DFT results

Q: What does HSE06 band edges on the r2SCAN+rVV10 line-up give for a short-circuited SrRuO₃/BaTiO₃/SrRuO₃ (001) capacitor with a tetragonal P4mm film and SrO-terminated electrodes (17 cation planes thick, ending in TiO2, cubic perovskite SrRuO3 strained to fit the film, abrupt single-domain model, with Hf in place of all the outermost cations at its top interface, polarized toward the top interface) (remark: this method missed its lab check)?
A: The electron injection barrier at the electrode from which the polarization points away is 1.52 eV, the Schottky barrier for electrons ΦBn (P toward the contact) is 0.81 eV, the hole Schottky barrier height with polarization pointing away from the interface is 1.79 eV and the EF − EV at the interface that the polarisation points towards is 2.50 eV.

Q: What does r2SCAN+rVV10//rev-vdW-DF2 give for the reaction Co(iPr-amd)2* + H* → Co(iPr-amd)* + HiPr-amd* on Si-terminated CoSi2(111) (HiPr-amd: N,N'-diisopropylacetamidine, iPr-amd: N,N'-diisopropylacetamidinate) (remark: the same calculation in rev-vdW-DF2 missed its lab check; the path may rise further; the barrier may be far too high, as the path may not begin at the reactant's lowest pose; only an estimate, as no saddle converged)?
A: The activation energy Ea (reference: reactants adsorbed separately) is 1.67 eV.

Task: estimate the transition-state theory on rev-vdW-DF2//r2SCAN+rVV10 result for MoOF4 adsorbed on a full inhibitor layer of aniline (bound by aniline + OH* → C6H6N* + H2O; 4.5 per nm²) on amorphous Al₂O₃ surface bearing 7.2 OH groups per nm² (supercell area 1.11 nm², p_gas = 10 Pa) (remark: not checked against measurements; one patch of a glass that a learned potential made; the slab has a lower form; with estimated vibrations).
Answer: log10 of the equilibrium fractional coverage by the intact molecule at 400 °C, ignoring reactions -9.9

Task: estimate the r2SCAN with semicore states result for an O atom (bonded to 1 In and 2 Ga at 1.85 to 2.07 Å) (the lower in coupling of 2 such) in amorphous ternary oxide containing indium and gallium in a mole ratio of 1 to 2 (quenched sample no. 1, free of defects) (remark: such values missed their lab check; a learned potential made the glass).
Answer: ¹⁷O quadrupole coupling constant (C_Q) 4.60 MHz

Q: What does DFT (r2SCAN) give for the Σ5 (310)[001] symmetric tilt grain boundary in fcc Ag (tensile test perpendicular to the GB plane at 0 K with fixed in-plane lattice parameters, 40-site bicrystal 4.1 Å wide at its narrowest, GBs 13 Å apart, E_cut = 450 eV) (remark: not checked against measurements; usually a few % past an instability)?
A: The ideal tensile strength (maximum normal stress) is 9.4 GPa.

Task: estimate the r2SCAN on r2SCAN+rVV10 geometries result for a free-standing (111) film of 5 cation layers cut from polar orthorhombic (Pca21) HfO2 (polar axis c, with 2 × (O replaced by NH) on each face per 45 Å² cell) (remark: not checked against measurements).
Answer: bulk energy of the parent phase with respect to monoclinic P21/c bulk 61.7 meV per cation

Task: estimate the HSE06 on r2SCAN geometries result for an O atom (bonded to 1 In and 3 Zn; 2.78 Å from the defect) at an O vacancy (charge +2; the missing O was bonded to 1 In and 3 Zn; nearest metals Zn at 1.9 Å, Zn at 2.1 Å, In at 2.2 Å, Zn at 2.5 Å and Zn at 3.6 Å) in amorphous In-Ga-Zn oxide (In:Ga:Zn = 1:1:4) (remark: such values missed their lab check; a learned potential made the glass).
Answer: ¹⁷O quadrupole coupling constant (C_Q) -1.53 MHz

Q: What does LAK on r2SCAN geometries give for Tl-doped SiGe (F-43m, 7.3×10²⁰ cm⁻³, 3.12% of Ge sites substituted) (atomically ordered alloy, neutral dopants on a regular lattice, r2SCAN cell of the dopant-free crystal, SOC off) (remark: the same calculation in HSE06 missed its lab check)?
A: The optical hole mass with EF shifted rigidly in the undoped host bands to give the same hole count is 0.334 m₀ and the unscreened ħω_p (undoped host, rigid bands, same hole concentration) is 1.74 eV.

Task: estimate the RPBE ΔSCF on r2SCAN+rVV10 geometries result for a Si atom (in Cl5Si2; bonded to 2 Cl and Si, and to 3 Cu of the surface) of reacted Si2Cl6 (split into Cl5Si2 (on Cu) and Cl (on Cu)) on Cu(111) (clean surface) (adsorbed at a surface density of 1.14 × 10¹⁴ per cm²) (remark: not checked against measurements; other products may be lower).
Answer: chemical shift of the silicon 2p3/2 binding energy relative to Si with 3 Cl and one Si as neighbours in Si₂Cl₆ vapour after adding the work function of the surface without adsorbate -3.39 eV

Q: What does DFT (r2SCAN) give for an O atom (bonded to 1 In, 1 Ga and 1 Zn; to 1 In, 1 Ga and 2 Zn without the defect; 2.56 Å from the defect) at an O vacancy (charge 0; the missing O was bonded to 1 In, 1 Ga and 1 Zn; nearest metals In at 1.6 Å, Ga at 1.7 Å, Zn at 1.8 Å, In at 3.7 Å and Zn at 4.0 Å) in reduced-density amorphous InGaZnO₄ (ρ = 4.75 g cm⁻³) (remark: such values missed their lab check; a learned potential made the glass; the sign means little, as η is near 1)?
A: The ¹⁷O quadrupole coupling constant (C_Q) is -4.74 MHz and the asymmetry parameter η of the electric field gradient tensor is 0.94.

Task: estimate the HSE06 on r2SCAN geometries result for an In atom (neighbours O at 2.11, 2.14 and 2.19 Å; H at 1.91 Å; nearest metal Zn at 3.06 Å; 1.91 Å from the defect) with the most spin in its sphere at an O vacancy holding one H (charge 0; as H on metal; the missing O was bonded to 3 In; nearest metals In at 2.0 Å, In at 2.0 Å, In at 2.7 Å, In at 3.4 Å and In at 3.5 Å) in amorphous ternary oxide containing indium and zinc in a mole ratio of 2 to 1 (remark: not checked against measurements; a learned potential made the glass; it may ionize in a larger cell; this method's Ga and In couplings were 30 to 70% too small in two measured radicals; the isotropic part lacks core polarization; this form is never the stable one in HSE06).
Answer: A_iso(¹¹⁵In) 2604 MHz, ¹¹⁵In hyperfine interaction along the principal axis of weakest coupling 2513 MHz, ¹¹⁵In hyperfine interaction along the principal axis of second-strongest coupling 2515 MHz and ¹¹⁵In A-tensor principal value (largest by absolute value) 2782 MHz

Q: What does DFT (r2SCAN) give for the Al monovacancy on the mixed Al–Cu termination of C2/m CuAl(001) (ideally cleaved surface, lowest-energy termination, cell angle β = 125°) (remark: not checked against measurements; its lowest form is Cu vacancy plus Cu on Al's site; a lower path may exist; an unusually large prefactor, for which the harmonic approximation is untested)?
A: The Vineyard prefactor for hopping across [01̄0] is 2400 THz.